LAK on r2SCAN geometries run on amorphous-phase InGaZnO4, Zn atom (bonded to 5 O; 3.54 Å from the defect) at an O vacancy holding one H (charge -1; as H on metal; the missing O was bonded to 1 In and 3 Zn; nearest metals In at 1.4 Å, Zn at 2.2 Å, Zn at 2.4 Å, Zn at 3.0 Å and In at 3.2 Å) (remark: such values missed their lab check; a learned potential made the glass; metals trap two of the electrons, and in HSE06 such forms are almost never as stable as charge +1; includes a lasting rearrangement of the glass; the sign means little, as η is near 1) finished: quadrupole coupling C_Q of ⁶⁷Zn = -8.1 MHz